Simulation summary

TaNbN2 in P-6, neutral Ta-on-Nb antisite (site 3 of 3), 36-atom cell, from the pure elements; MACE-MPA-0 (machine-learned potential); formation energy -0.22 eV
Na₃Cl₂Br in P6̄m2, neutral Cl_Br defect, 24-atom supercell, referenced to the pure elements; GGA-PBEsol; formation energy -0.36 eV
In₂AsP in P4̄m2, neutral V_As defect, 32-atom supercell, referenced to the pure elements; GGA-PBEsol; formation energy 2.41 eV
alpha-Sn in Fd-3m, neutral Sn vacancy, 32-atom cell, from the pure elements; GGA-PBEsol; formation energy 1.85 eV; vs expt.: Sn (β, I41/amd): vacancy formation energy 0.51 eV
MnCsSb in P4/nmm, neutral Mnᵢ defect, 24-atom supercell, referenced to the pure elements; MACE-MPA-0 (machine-learned potential); formation energy 1.38 eV
GeSi₄C in P3m1, neutral V_Si defect (site 4 of 4), 24-atom supercell, referenced to the pure elements; r²SCAN; formation energy 1.77 eV
Cu in Fm3̄m, neutral V_Cu defect, 27-atom supercell, referenced to the pure elements; DFT-LDA (remark: doubtful: it includes the strain energy of another functional's geometry); formation energy 1.34 eV; vs expt.: Cu (Fm-3m): vacancy formation energy 1.28 eV (monovacancy)
MoHfCN in P3m1, neutral N_C defect, 36-atom supercell, referenced to the pure elements; r²SCAN; formation energy -1.57 eV